Simulation summary

HSE06 gives the (110) surface of Sr2CaBN3 in P4/mmm (13.0 Å film) a calculated energy band gap of 1.6 eV.

r²SCAN predicts that neutral Y on the Mg site in Ag1 Mg2 Y1 in Cmcm (32-atom cell) has a mean radial displacement of the defect's first coordination shell (positive outward) of 0.063 Å and a greatest distance moved by any host atom of 0.086 Å.